Relaxed structures from a DFT study of an O vacancy holding one H in amorphous SnO2

They can include metastable forms and reference structures, such as a clean host or a free molecule. Learned potentials proposed many of the starting structures, and made any amorphous part.

A periodic cell (HO103Sn52, charge +1), relaxed in HSE06:
156
Lattice="12.7129 0 0 0 12.7129 0 0 0 12.7129" pbc="T T T"
O 8.327 4.777 0.042
O 3.223 4.996 0.112
O 11.104 11.728 0.072
O 11.269 2.107 0.406
O 3.358 8.29 0.367
Sn 1.145 5.158 0.483
O 8.696 8.313 0.524
Sn 10.026 0.613 0.564
O 0.31 8.396 0.666
O 1.584 3.211 0.808
Sn 12.354 10.365 0.768
O 8.386 11.546 0.779
O 10.659 6.332 0.86
O 3.764 11.158 0.929
Sn 3.646 3.077 0.966
O 8.201 1.447 1.077
O 5.894 9.671 1.055
O 6.242 6.741 1.207
Sn 7.764 3.36 1.313
O 5.681 3.319 1.478
O 0.549 0.436 1.588
Sn 2.179 12.154 1.616
Sn 0.019 2.34 1.674
O 12.461 4.502 1.924
Sn 1.958 8.44 1.871
Sn 9.912 7.981 2.046
O 1.856 6.353 2.097
O 1.185 10.394 2.096
O 3.239 1.402 2.218
O 10.94 9.799 2.231
O 9.753 3.393 2.286
O 10.009 0.025 2.545
Sn 7.923 12.432 2.526
Sn 4.852 10.653 2.589
O 5.995 12.258 2.639
Sn 10.768 5.136 2.744
O 3.601 4.264 2.771
O 8.922 6.145 2.758
Sn 7.1 6.855 2.926
O 3.553 9.052 3.033
O 8.202 8.58 3.068
O 7.467 3.804 3.249
H 5.667 5.745 3.218
O 11.209 7.049 3.364
O 3.251 11.808 3.406
Sn 5.449 3.915 3.521
O 12.664 2.473 3.591
O 1.149 8.338 3.731
Sn 10.712 11.168 3.833
Sn 2.287 5.408 3.919
O 8.642 10.99 3.878
O 7.869 1.12 3.96
Sn 9.174 2.724 4.104
Sn 3.636 0.879 4.17
O 12.402 12.076 4.171
O 5.662 10.101 4.346
O 5.192 2.128 4.392
O 10.432 4.291 4.691
O 6.531 7.618 4.652
Sn 7.551 9.514 4.745
O 0.586 5.795 4.831
O 3.493 6.883 4.918
Sn 12.419 7.577 4.925
Sn 2.693 8.779 4.896
Sn 12.621 1.136 4.99
O 11.424 9.369 5.025
O 10.499 1.536 5.127
O 2.886 4.007 5.188
O 2.016 1.336 5.313
O 5.727 4.748 5.387
Sn 6.641 1.2 5.622
O 7.978 2.852 5.702
O 5.009 12.656 5.653
O 8.973 8.627 5.942
O 3.107 10.357 5.902
O 10.239 11.485 5.933
Sn 5.29 6.702 5.963
O 12.628 2.931 6.264
O 1.187 8.376 6.278
Sn 5 10.683 6.256
O 7.026 10.602 6.423
O 11.122 6.825 6.49
Sn 1.887 3.128 6.587
O 8.055 0.259 6.704
Sn 10.962 3.934 6.706
Sn 9.021 6.813 6.713
Sn 10.068 0.594 6.85
Sn 7.131 4.21 6.815
O 7.145 6.271 6.773
O 5.205 8.568 6.756
Sn 10.568 9.736 6.793
O 12.178 0.385 6.952
O 9.201 4.878 6.987
O 6.032 2.361 7.195
O 4.476 5.869 7.623
O 10 2.446 7.734
O 1.674 4.702 7.726
O 11.908 8.997 8.086
Sn 7.917 11.399 8.096
O 1.985 1.888 8.15
Sn 1.288 9.217 8.154
Sn 2.566 6.273 8.295
O 3.09 8.234 8.254
O 9.437 10.15 8.345
O 4.649 10.678 8.316
O 11.691 4.852 8.444
Sn 11.578 6.916 8.532
O 9.517 7.448 8.539
O 1.53 11.209 8.458
O 9.632 0.001 8.748
Sn 0.472 0.547 8.662
O 6.903 4.265 8.768
O 0.817 7.163 8.804
Sn 5.078 8.694 8.813
O 6.949 9.707 8.996
O 6.69 12.617 9.03
Sn 6.143 2.154 9.175
O 6.392 7.187 9.166
Sn 5.424 5.38 9.487
O 4.503 0.973 9.614
O 11.861 1.888 9.55
O 4.624 3.455 9.651
Sn 9.697 1.861 9.776
Sn 8.197 8.377 9.832
Sn 5.098 11.832 9.912
O 12.225 11.791 9.892
O 3.513 5.938 9.992
Sn 12.349 3.734 10.142
Sn 2.97 2.236 10.237
O 7.798 2.181 10.189
O 1.687 0.576 10.292
O 1.279 9.269 10.258
O 1.542 3.59 10.471
O 10.3 3.756 10.591
O 11.429 6.906 10.559
Sn 1.501 11.283 10.566
O 4.366 8.449 10.769
O 8.943 10.107 10.934
O 3.498 11.075 10.858
Sn 10.585 11.272 10.85
O 8.773 6.588 10.954
O 9.771 0.453 11.259
Sn 0.17 8.039 11.368
O 5.628 5.826 11.477
O 6.956 8.439 11.457
O 6.006 10.979 11.489
O 11.622 9.6 11.639
Sn 10.257 5.445 11.8
O 1.537 6.643 11.82
Sn 3.692 6.676 11.836
O 12.242 4.766 11.899
O 3.737 2.021 12.05
Sn 4.455 9.858 12.241
Sn 7.31 6.626 12.321
O 1.218 11.249 12.492
Sn 7.618 9.987 12.602

A periodic cell (HO103Sn52, charge +1), relaxed in r2SCAN:
156
Lattice="12.7129 0 0 0 12.7129 0 0 0 12.7129" pbc="T T T"
O 11.133 11.827 0.09
O 11.068 6.977 0.243
O 11.159 2.131 0.381
Sn 1.105 5.17 0.413
O 3.403 8.285 0.386
Sn 9.941 0.597 0.611
O 8.589 8.34 0.593
O 0.387 8.571 0.713
Sn 3.591 3.081 0.824
O 1.522 3.202 0.78
Sn 12.383 10.498 0.845
O 8.349 11.618 0.801
O 3.767 11.164 0.91
O 8.163 1.52 1.123
O 5.906 9.674 1.065
O 5.733 3.215 1.308
Sn 7.965 3.483 1.301
Sn 12.631 2.369 1.641
O 6.581 6.377 1.606
Sn 2.206 12.231 1.588
O 0.54 0.492 1.754
O 12.377 4.535 1.794
Sn 10.127 7.986 1.843
Sn 1.995 8.51 1.886
O 1.837 6.38 2.031
O 3.276 1.457 2.181
O 10.954 9.875 2.219
O 1.237 10.492 2.163
O 9.477 5.98 2.252
O 9.781 3.374 2.46
O 9.936 0.077 2.639
O 3.617 4.386 2.57
Sn 4.853 10.662 2.575
Sn 7.855 12.491 2.574
O 5.918 12.345 2.673
O 3.592 9.054 3.05
O 7.389 4.245 3.125
Sn 5.391 3.812 3.197
Sn 11.169 5.139 3.193
Sn 7.735 6.462 3.22
O 11.371 7.175 3.287
O 8.591 8.328 3.257
O 3.263 11.836 3.392
O 12.412 2.557 3.578
O 1.214 8.32 3.748
Sn 2.254 5.449 3.838
O 8.531 10.945 3.806
Sn 10.621 11.118 3.902
O 7.77 1.254 3.987
Sn 3.663 0.894 4.145
Sn 9.221 2.683 4.197
O 12.325 12.052 4.195
O 5.67 10.107 4.328
O 5.162 2.235 4.412
O 0.356 5.694 4.538
O 6.503 7.516 4.529
Sn 7.527 9.411 4.67
Sn 12.575 1.128 4.939
O 2.765 3.893 4.945
O 10.425 4.302 4.908
O 5.504 4.944 4.862
Sn 12.431 7.687 4.936
Sn 2.748 8.792 4.94
O 3.418 6.845 4.975
O 11.275 9.385 5.056
O 1.975 1.3 5.25
O 10.464 1.517 5.226
H 6.341 4.617 5.24
O 7.822 3.184 5.572
O 4.983 0.071 5.699
Sn 6.6 1.369 5.7
O 3.123 10.448 5.848
Sn 8.991 6.569 5.9
Sn 5.329 6.692 5.984
O 10.079 11.435 5.974
O 8.733 8.627 6.084
Sn 5.013 10.761 6.222
O 12.635 2.859 6.258
O 1.178 8.429 6.257
O 11.167 6.848 6.351
O 7.005 10.678 6.391
Sn 1.915 3.07 6.503
O 7.998 0.364 6.732
O 7.106 5.836 6.66
O 5.195 8.577 6.699
O 12.121 0.354 6.943
Sn 10.029 0.53 6.908
Sn 11.061 3.906 6.859
Sn 10.344 9.615 6.865
O 9.474 5.105 7.292
O 6.263 2.502 7.392
Sn 7.772 4.036 7.399
O 1.711 4.706 7.527
O 4.467 5.813 7.592
O 9.681 2.579 7.721
O 1.975 1.864 8.117
O 11.83 9.014 8.064
Sn 7.82 11.413 8.105
Sn 2.536 6.275 8.223
O 3.051 8.253 8.213
Sn 1.175 9.159 8.218
O 4.603 10.712 8.276
O 11.851 4.844 8.449
Sn 11.426 6.932 8.405
O 9.481 7.62 8.376
O 9.429 10.33 8.461
O 1.487 11.17 8.479
Sn 0.431 0.489 8.644
O 0.748 7.119 8.628
O 9.591 0.107 8.805
Sn 5.022 8.72 8.771
O 6.888 9.712 9
O 6.342 7.19 9.08
O 6.639 12.651 9.08
O 7.035 4.291 9.197
O 11.792 1.922 9.415
Sn 6.107 2.145 9.372
O 4.419 0.974 9.535
Sn 5.416 5.411 9.534
O 4.597 3.482 9.698
Sn 8.146 8.303 9.762
Sn 9.646 1.879 9.874
O 3.47 5.945 9.948
Sn 5.013 11.834 9.9
O 12.162 11.789 9.906
Sn 12.322 3.732 10.135
Sn 2.888 2.217 10.158
O 1.617 0.558 10.282
O 1.074 9.2 10.329
O 7.749 2.104 10.406
O 1.529 3.63 10.425
O 11.366 6.826 10.396
O 10.248 3.794 10.5
Sn 1.417 11.22 10.584
O 4.278 8.481 10.711
O 3.429 11.058 10.854
Sn 10.517 11.27 10.868
O 8.654 6.65 10.957
O 8.867 10.128 10.956
O 9.704 0.442 11.302
Sn 12.574 7.973 11.55
O 6.854 8.469 11.48
O 5.96 11.039 11.493
O 5.575 5.949 11.575
Sn 10.235 5.553 11.703
O 1.43 6.693 11.812
Sn 3.591 6.728 11.778
O 11.508 9.659 11.754
O 12.181 4.724 11.887
O 3.661 1.927 11.978
Sn 4.457 9.852 12.222
Sn 7.276 6.739 12.499
O 1.207 11.396 12.523
Sn 7.597 10.037 12.579
O 8.456 4.831 12.663
O 3.151 4.967 12.681

A periodic cell (HO103Sn52, charge +1), relaxed in HSE06:
156
Lattice="12.7129 0 0 0 12.7129 0 0 0 12.7129" pbc="T T T"
O 3.133 4.994 0.012
O 11.12 11.831 0.126
O 11.051 6.977 0.252
O 3.386 8.292 0.368
O 11.151 2.151 0.485
Sn 1.078 5.202 0.476
Sn 9.941 0.621 0.631
O 8.6 8.38 0.579
O 0.382 8.57 0.713
Sn 3.567 3.106 0.849
Sn 12.39 10.496 0.831
O 8.341 11.634 0.787
O 1.513 3.256 0.852
O 3.783 11.17 0.896
O 5.904 9.685 1.026
O 8.167 1.545 1.148
O 5.695 3.211 1.346
Sn 7.861 3.486 1.303
O 6.509 6.495 1.528
Sn 2.225 12.214 1.574
O 0.596 0.504 1.689
Sn 12.66 2.361 1.685
Sn 10.115 8.005 1.839
O 12.354 4.533 1.886
Sn 1.988 8.508 1.879
O 1.821 6.391 2.073
O 1.245 10.498 2.13
O 3.289 1.487 2.206
O 9.373 6.035 2.166
O 10.974 9.858 2.224
O 9.666 3.427 2.508
O 9.931 0.072 2.643
O 3.606 4.414 2.607
Sn 4.866 10.648 2.558
Sn 7.876 12.457 2.578
O 5.952 12.304 2.66
O 3.574 9.073 3.034
O 7.284 4.368 3.074
Sn 10.939 5.099 3.086
Sn 7.639 6.515 3.133
Sn 5.346 3.805 3.245
O 8.563 8.331 3.236
O 11.313 7.081 3.317
O 3.29 11.85 3.361
O 12.372 2.456 3.598
O 1.175 8.383 3.727
O 8.564 10.926 3.813
Sn 2.285 5.481 3.896
Sn 10.646 11.092 3.918
O 7.789 1.222 3.989
Sn 3.666 0.889 4.149
Sn 9.278 2.591 4.227
O 12.335 12.04 4.189
O 5.692 10.088 4.305
O 5.179 2.207 4.415
O 6.496 7.508 4.517
O 0.522 5.799 4.729
Sn 7.542 9.402 4.673
O 10.471 4.238 4.883
O 5.455 4.938 4.901
Sn 12.437 7.66 4.93
Sn 2.709 8.82 4.914
Sn 12.602 1.085 4.983
O 2.772 3.904 4.989
O 3.445 6.903 4.973
O 11.257 9.347 5.033
H 6.33 4.692 5.242
O 1.991 1.301 5.254
O 10.491 1.448 5.26
O 7.855 3.15 5.544
O 5.016 0.048 5.678
Sn 6.626 1.338 5.696
Sn 9.019 6.527 5.783
O 3.154 10.452 5.811
Sn 5.329 6.711 5.988
O 10.131 11.407 5.973
O 8.736 8.578 6.065
O 1.165 8.497 6.238
Sn 5.028 10.736 6.205
O 12.642 2.853 6.273
O 11.14 6.883 6.361
O 7.01 10.656 6.372
Sn 1.911 3.075 6.524
O 7.114 5.824 6.597
O 8.025 0.328 6.726
O 5.21 8.578 6.713
Sn 10.336 9.568 6.848
Sn 10.052 0.476 6.94
Sn 11.062 3.891 6.862
O 12.145 0.348 6.976
O 9.47 5.092 7.23
Sn 7.765 4.046 7.348
O 6.297 2.48 7.367
O 4.47 5.848 7.599
O 9.711 2.565 7.714
O 1.793 4.634 7.654
O 1.983 1.847 8.119
O 11.822 9.007 8.054
Sn 7.799 11.385 8.09
Sn 2.539 6.278 8.232
O 3.046 8.25 8.225
Sn 1.163 9.151 8.204
O 4.625 10.703 8.263
O 11.836 4.846 8.447
Sn 11.421 6.937 8.406
O 9.499 7.644 8.429
O 9.418 10.349 8.397
O 1.467 11.144 8.489
O 0.744 7.112 8.57
Sn 0.435 0.509 8.678
O 9.62 0.117 8.833
Sn 5.021 8.712 8.773
O 6.893 9.695 8.987
O 6.631 12.633 9.046
O 7.011 4.294 9.133
O 6.339 7.184 9.079
Sn 6.115 2.155 9.342
O 11.81 1.946 9.436
Sn 5.407 5.412 9.524
O 4.451 0.982 9.587
O 4.604 3.477 9.677
Sn 8.142 8.296 9.75
Sn 9.665 1.892 9.863
Sn 5.016 11.828 9.883
O 12.17 11.81 9.937
O 3.468 5.952 9.956
Sn 12.326 3.759 10.148
Sn 2.895 2.216 10.165
O 1.652 0.536 10.274
O 7.762 2.11 10.345
O 1.051 9.183 10.316
O 11.399 6.806 10.402
O 1.511 3.586 10.458
O 10.264 3.801 10.518
Sn 1.422 11.198 10.569
O 4.304 8.472 10.718
O 3.435 11.039 10.83
O 8.884 10.177 10.939
Sn 10.531 11.307 10.906
O 8.669 6.64 10.966
O 9.751 0.492 11.325
O 6.9 8.476 11.448
O 5.571 5.954 11.549
O 5.957 11.027 11.464
Sn 12.57 7.979 11.553
Sn 10.235 5.552 11.712
O 1.413 6.69 11.843
Sn 3.583 6.72 11.785
O 11.516 9.671 11.762
O 12.175 4.722 11.925
O 3.634 1.981 11.996
Sn 4.456 9.854 12.208
Sn 7.276 6.747 12.458
O 1.21 11.373 12.5
Sn 7.608 10.053 12.552
O 8.42 4.81 12.671

A periodic cell (HO103Sn52, charge +1), relaxed in r2SCAN:
156
Lattice="12.7129 0 0 0 12.7129 0 0 0 12.7129" pbc="T T T"
O 3.165 5.002 0.045
O 11.103 11.945 0.186
O 11.258 2.239 0.34
O 11.087 6.982 0.26
O 3.381 8.306 0.374
Sn 1.082 5.213 0.493
Sn 9.926 0.818 0.581
O 8.64 8.411 0.557
O 0.347 8.62 0.755
O 8.416 11.636 0.784
Sn 3.657 3.142 0.94
Sn 12.375 10.583 0.888
O 3.778 11.157 0.896
O 8.074 1.634 0.954
O 1.588 3.313 1.027
O 5.918 9.662 1.041
Sn 7.746 3.558 1.283
O 6.423 6.621 1.389
O 5.681 3.232 1.528
Sn 2.253 12.265 1.576
Sn 12.656 2.394 1.684
O 0.613 0.545 1.84
Sn 10.146 8.033 1.83
O 12.337 4.526 1.937
Sn 1.977 8.531 1.886
O 9.316 6.112 2.104
O 1.793 6.409 2.081
O 3.306 1.486 2.227
O 1.262 10.536 2.156
O 10.986 9.88 2.3
O 9.569 3.468 2.374
Sn 7.881 12.443 2.514
O 9.863 0.468 2.612
Sn 4.854 10.633 2.563
O 5.951 12.276 2.603
O 3.752 4.563 2.698
Sn 10.811 5.074 3.034
Sn 7.546 6.632 2.993
O 7.259 4.569 3.055
O 3.576 9.052 3.057
O 8.549 8.399 3.223
O 11.296 7.043 3.335
O 3.292 11.835 3.376
O 11.962 2.276 3.523
Sn 5.419 3.909 3.529
O 1.14 8.408 3.742
O 8.66 10.996 3.848
O 7.756 1.167 3.881
Sn 9.532 2.25 3.945
Sn 2.308 5.458 3.879
Sn 10.708 10.902 4.127
Sn 3.687 0.877 4.164
O 12.343 11.94 4.2
O 5.702 10.107 4.313
O 5.204 2.168 4.423
O 6.431 7.521 4.421
Sn 7.553 9.448 4.689
O 10.441 4.106 4.779
O 0.58 5.73 4.783
O 3.429 6.896 4.944
Sn 12.471 7.557 4.947
Sn 2.683 8.841 4.933
Sn 12.58 1.026 4.978
O 2.826 3.874 4.997
O 1.94 1.298 5.197
O 11.273 9.207 5.154
O 10.498 1.201 5.28
O 5.769 4.813 5.313
O 8.009 2.925 5.449
O 5.035 0.002 5.649
Sn 6.712 1.249 5.623
Sn 9.111 6.509 5.703
O 3.115 10.479 5.837
Sn 5.272 6.723 5.89
O 8.73 8.556 6.038
O 12.591 2.826 6.201
Sn 5.014 10.73 6.224
O 10.147 11.241 6.159
O 1.184 8.416 6.284
O 11.168 6.739 6.369
O 7.021 10.643 6.392
Sn 1.862 3.07 6.509
O 5.181 8.591 6.684
O 8.08 0.281 6.754
Sn 10.915 3.826 6.789
Sn 7.258 4.193 6.789
O 7.128 6.336 6.825
O 12.207 0.26 6.994
Sn 10.122 0.385 7.03
Sn 10.302 9.386 6.998
O 9.218 4.91 7.063
O 6.105 2.414 7.173
O 4.468 5.881 7.578
O 9.918 2.341 7.75
O 1.739 4.624 7.661
H 7.001 6.71 7.792
O 1.976 1.855 8.115
O 11.86 8.947 8.141
Sn 7.82 11.402 8.117
Sn 2.548 6.261 8.21
Sn 1.19 9.144 8.249
O 9.567 7.599 8.344
O 3.061 8.252 8.251
O 4.598 10.717 8.273
O 11.745 4.767 8.407
Sn 11.486 6.835 8.424
O 9.297 10.133 8.531
O 1.511 11.142 8.52
O 0.779 7.077 8.643
Sn 0.487 0.506 8.695
O 6.878 4.296 8.746
Sn 5.033 8.716 8.771
O 9.585 12.651 8.909
O 6.399 7.171 9.038
O 6.845 9.732 9.02
O 6.627 12.673 9.033
Sn 6.125 2.178 9.171
O 11.842 1.875 9.542
Sn 5.387 5.385 9.508
O 4.445 1.002 9.568
O 4.61 3.471 9.697
Sn 8.302 8.485 9.748
Sn 9.648 1.918 9.804
O 12.195 11.799 9.948
Sn 5.021 11.854 9.894
O 3.453 5.932 9.955
Sn 2.93 2.233 10.226
O 7.749 2.228 10.233
Sn 12.33 3.72 10.164
O 1.695 0.546 10.309
O 11.415 6.814 10.419
O 1.078 9.188 10.373
O 1.528 3.606 10.508
O 10.266 3.813 10.523
Sn 1.436 11.21 10.61
O 4.335 8.445 10.724
O 3.448 11.028 10.846
O 8.734 6.72 10.892
Sn 10.54 11.398 10.949
O 8.899 10.237 10.986
O 9.708 0.563 11.309
O 6.931 8.524 11.396
O 5.593 5.927 11.496
O 5.969 11.066 11.496
Sn 12.561 8.013 11.591
Sn 10.242 5.559 11.7
Sn 3.583 6.72 11.786
O 11.506 9.738 11.817
O 12.193 4.722 11.941
O 1.419 6.715 11.87
O 3.637 1.993 12.077
Sn 4.475 9.848 12.212
Sn 7.294 6.77 12.351
O 1.192 11.472 12.538
O 8.37 4.872 12.615
Sn 7.606 10.07 12.578

A periodic cell (HO103Sn52, charge +1), relaxed in HSE06:
156
Lattice="12.7129 0 0 0 12.7129 0 0 0 12.7129" pbc="T T T"
O 3.161 5.02 0.069
O 11.079 11.942 0.228
O 11.074 6.993 0.258
O 11.27 2.238 0.372
O 3.37 8.308 0.369
Sn 1.073 5.227 0.516
Sn 9.914 0.851 0.575
O 8.642 8.431 0.574
O 0.355 8.622 0.758
O 8.389 11.644 0.779
O 8.088 1.697 0.886
Sn 12.376 10.581 0.891
O 3.779 11.158 0.895
Sn 3.652 3.155 0.958
O 5.904 9.668 1.015
O 1.587 3.346 1.063
Sn 7.741 3.582 1.276
O 6.432 6.654 1.354
O 5.676 3.249 1.534
Sn 2.256 12.248 1.576
Sn 12.671 2.396 1.696
O 0.647 0.558 1.791
Sn 10.143 8.026 1.836
O 12.305 4.534 1.933
Sn 1.977 8.525 1.889
O 9.312 6.121 2.127
O 1.796 6.406 2.1
O 1.26 10.535 2.147
O 3.311 1.505 2.238
O 11.002 9.858 2.314
O 9.533 3.479 2.413
Sn 7.914 12.391 2.545
O 9.826 0.511 2.592
Sn 4.86 10.625 2.556
O 5.995 12.227 2.593
O 3.76 4.561 2.729
O 7.229 4.605 3.032
Sn 10.793 5.069 3.047
Sn 7.527 6.652 2.962
O 3.565 9.067 3.051
O 8.54 8.393 3.227
O 11.288 7.031 3.354
O 3.315 11.854 3.355
O 12.013 2.274 3.529
Sn 5.425 3.899 3.536
O 1.141 8.41 3.745
O 7.745 1.13 3.893
Sn 2.324 5.46 3.895
O 8.703 10.967 3.859
Sn 9.486 2.249 3.961
Sn 3.667 0.89 4.163
Sn 10.742 10.86 4.152
O 12.318 11.966 4.191
O 5.722 10.085 4.3
O 5.195 2.162 4.424
O 6.45 7.496 4.433
Sn 7.563 9.431 4.697
O 10.454 4.088 4.784
O 0.608 5.748 4.788
O 3.45 6.902 4.927
Sn 2.684 8.829 4.926
Sn 12.573 1.036 4.989
O 2.801 3.873 5.013
Sn 12.48 7.548 4.954
O 1.932 1.301 5.196
O 11.293 9.193 5.178
O 10.492 1.214 5.271
O 5.768 4.805 5.318
O 7.979 2.922 5.425
Sn 6.697 1.232 5.62
O 5.037 12.698 5.633
Sn 9.125 6.504 5.686
O 3.139 10.461 5.808
Sn 5.276 6.716 5.898
O 8.755 8.553 6.034
O 12.582 2.836 6.211
Sn 5.023 10.711 6.212
O 10.179 11.235 6.163
O 1.199 8.414 6.282
O 11.172 6.736 6.381
O 7.02 10.623 6.388
Sn 1.842 3.079 6.521
O 8.077 0.256 6.722
O 5.17 8.578 6.686
Sn 10.909 3.831 6.794
Sn 7.252 4.189 6.778
O 7.123 6.328 6.826
O 12.197 0.282 7.001
Sn 10.113 0.386 7.014
O 9.205 4.9 7.043
Sn 10.302 9.387 7.014
O 6.127 2.395 7.171
O 4.446 5.877 7.571
O 9.927 2.343 7.739
O 1.742 4.635 7.659
H 6.998 6.687 7.782
O 1.963 1.85 8.104
O 11.868 8.939 8.124
Sn 7.814 11.401 8.104
Sn 2.547 6.259 8.227
O 3.06 8.243 8.275
Sn 1.193 9.131 8.25
O 4.617 10.698 8.266
O 11.726 4.774 8.416
Sn 11.492 6.844 8.428
O 9.584 7.63 8.372
O 9.295 10.158 8.523
O 1.482 11.119 8.526
O 0.779 7.078 8.629
Sn 0.472 0.52 8.702
O 6.843 4.29 8.72
Sn 5.04 8.703 8.775
O 9.568 12.679 8.882
O 6.358 7.15 9.037
O 6.863 9.705 9
O 6.606 12.653 9.005
Sn 6.114 2.178 9.162
O 11.837 1.888 9.538
Sn 5.371 5.381 9.499
O 4.459 1 9.607
O 4.601 3.462 9.684
Sn 9.65 1.911 9.787
Sn 8.331 8.516 9.759
Sn 5.013 11.842 9.881
O 3.449 5.932 9.966
O 12.188 11.816 9.969
Sn 2.929 2.226 10.237
O 7.753 2.219 10.18
Sn 12.318 3.725 10.168
O 1.703 0.533 10.287
O 11.43 6.829 10.422
O 1.056 9.186 10.371
O 1.509 3.572 10.484
O 10.27 3.809 10.539
Sn 1.427 11.204 10.602
O 4.351 8.442 10.737
O 3.44 11.021 10.834
O 8.754 6.734 10.896
O 8.923 10.243 10.997
Sn 10.558 11.405 10.998
O 9.743 0.571 11.303
O 6.969 8.529 11.382
O 5.594 5.928 11.483
O 5.959 11.045 11.468
Sn 12.567 8.018 11.603
Sn 10.252 5.573 11.695
Sn 3.586 6.719 11.794
O 11.52 9.745 11.836
O 12.198 4.739 11.934
O 1.415 6.718 11.894
O 3.617 2.033 12.087
Sn 4.463 9.852 12.205
Sn 7.296 6.771 12.321
O 1.185 11.455 12.528
O 8.381 4.901 12.628
Sn 7.604 10.07 12.577
